First-principles data

* the gas-phase silylation SiH2Cl2 + SiH4 → SiH3SiH2Cl + HCl: ωB97X-D3(BJ) Si-Cl distance (reacting bond in the first reactant) 2.04 Å, Si-Cl Mayer bond order (reacting bond in the first reactant) 1.18, Hirshfeld charge on the Si in the first reactant 0.35 e, H-Si distance (reacting bond in the second reactant) 1.48 Å, H-Si Mayer bond order (reacting bond in the second reactant) 0.96
* silicon (111) surface, initially bare with a (2×2) adatom and rest-atom structure, with 7.8 × 10¹⁴ H atoms/cm² adsorbed, reaction H(g) → H(surface), 1.53 nm² surface cell: rev-vdW-DF2//r²SCAN+rVV10 (remark: r2SCAN+rVV10 missed its lab check on metals; a rebuilt layer, which a real surface needn't reach) mean reaction energy (from zero up to this coverage) -3.25 eV
* Al(C2H5)Cp adsorbed on Al/Ir-terminated IrAl(110): r²SCAN+rVV10//rev-vdW-DF2 (remark: the same calculation in rev-vdW-DF2 missed its lab check) formation energy (against Al(s), CH4(g) and H2(g)) 4.38 eV
* O$_2$ on O-precovered Ru(0001) (11.8 O/nm²), surface cell area 1.02 nm²: RPBE//rev-vdW-DF2 (remark: the same calculation in rev-vdW-DF2 missed its lab check on clean surfaces) adsorption energy (negative if bound) -0.19 eV
* alpha-aluminium oxide, P atom occupying an O lattice site (PO), electrically neutral, paramagnetic with 1 unpaired e⁻: HSE06 distance from P to Al (the 2 nearest Al) 2.10 Å, stretching force constant between P and Al (the 2 nearest Al) 18.9 eV/Å², distance from P to Al (the 3rd to 4th nearest Al) 2.23 Å, stretching force constant between P and Al (the 3rd to 4th nearest Al) 10.0 eV/Å²
* bixbyite yttrium(III) oxide, Sb atom occupying an Y lattice site (SbY), charge state -2, at the Y site coordinated by 6 O at 2.25–2.33 Å: r2SCAN (remark: such values missed their lab check) initial-state O 1s binding-energy shift from the perfect crystal (one atom 3.7 Å from the defect's centre) -0.48 eV, initial-state O 1s binding-energy shift from the perfect crystal (one atom 3.9 Å from the defect's centre) -0.42 eV
* β-Si$_3$N$_4$ (0001) surface with NH$_2$ and NH densities of 6.0 and 6.0 nm⁻², respectively, reaction N-WCl4* + NH3 → N-WCl3(NH2)* + HCl (co-reactant's ligand exchange; following N-H* + WCl5 → N-WCl4* + HCl; the grafted W is bonded to one N of the surface; one surface proton has also moved), 1.50 nm² surface cell: transition-state theory on r²SCAN+rVV10 (remark: this method missed its lab check on barriers; the products lie above the transition state) log10 of the rate of crossing the barrier in s⁻¹ (from the gas at 1 Torr, per free site, 200 °C) -1.2, log10 of the rate of crossing the barrier in s⁻¹ (from the gas at 1 Torr, per free site, 300 °C) -0.7, log10 of the rate of crossing the barrier in s⁻¹ (from the gas at 1 Torr, per free site, 400 °C) -0.3, log10 of the rate constant of crossing the barrier in s⁻¹ (from the adsorbed state, 100 °C) -3.3, log10 of the rate constant of crossing the barrier in s⁻¹ (from the adsorbed state, 200 °C) -0.1, log10 of the rate constant of crossing the barrier in s⁻¹ (from the adsorbed state, 300 °C) 2.0
* bare AlN(10-10), band of the symmetric C-H stretch of CH3 bonded to Si (2 modes per cell) at the reacting site after the step SiMe3(NMe2) → SiMe3* + NMe2*, cell area 0.9 nm²: PBEsol (remark: the product may have lower forms) mean length of the stretching bonds 1.104 Å